Crystal	Case	Method	Remark	Result
HBr-adsorbed a-InGaZnO4 (12.0 HBr/nm², initially bare surface)	removal of one surface atom as H2O(g), 1.16 nm² cell	RPBE//r²SCAN+rVV10	not checked against measurements; a rebuilt layer, which a real surface needn't reach; an upper bound; one patch of a glass that a learned potential made	removal energy of the most easily removed site found, with surface species providing any ligands 0.15 eV
OH-terminated amorphous SiO2 (4.1 OH nm⁻²)	reaction O-H* + HfCp(NMe2)3 → O-Hf(C5H5)(NMe2)2* + HNMe2 (HfCp(NMe2)3 = (cyclopentadienyl)tris(dimethylamido)hafnium) at a full inhibitor layer of butanoic acid (bound by nPrCOOH + OH* → C4H7O2* + H2O; 3.4 per nm²), less one molecule per cell,, 1.45 nm² cell	optB88-vdW//r²SCAN+rVV10	not checked against measurements; from a constrained structure, not a true saddle; one patch of a glass that a learned potential made; the slab has a lower form	TS energy relative to separated reactants -1.79 eV; change in transition-state energy on inhibition, inhibited minus uninhibited, most favourable site on each surface 0.11 eV
amorphous HfO2 with 6.7 OH per nm²	methoxo(methyl)bis(methylcyclopentadienyl)hafnium adsorbed on a full inhibitor layer of butanethiol (bound by BuSH + OH* → C4H9S* + H2O; 3.3 per nm²), 1.19 nm² cell	transition-state theory on optB88-vdW//r²SCAN+rVV10	not checked against measurements; one patch of a glass that a learned potential made; with estimated vibrations	Arrhenius activation energy of molecular desorption at 250 °C 1.21 eV; log10 of the molecular desorption rate constant in s⁻¹ at 150 °C 4.3; log10 of the molecular desorption rate constant in s⁻¹ at 250 °C 7.1; log10 of the molecular desorption rate constant in s⁻¹ at 350 °C 9.0
AB-type Ru-on-Ru(0001) thermal ALD (A = Ru(acac)3, B = O3)	doses: 10 Pa for 2 s then 100 Pa for 10 s, with 5 s purges, acac: acetylacetonate	a mean-field microkinetic model on RPBE//rev-vdW-DF2 (worse than guessing on published processes)	this model missed its lab check; the model has no sink for the precursor's carbon, so any that stays limits growth; etching; that may be false, as this functional puts deposition too far uphill; etching may be this functional's error	net Ru deposition per ALD cycle at 400 °C -1.1 atoms/nm²